Calculations on Nb3Mo3PtAl [R3] with r²SCAN yield a lattice parameter along the a axis of 7.184 angstrom and a cell parameter along the c axis of 8.742 angstrom.
With PBEsol, we obtain for Cl substituting for N in Ti3InN [Pm-3m] (25% Cl) a lattice parameter along the a axis of 4.231 angstrom, a mean dopant-site bond length (CN = 6) of 2.287 angstrom and a ΔV/V (per-atom volumes) of 6.015 %.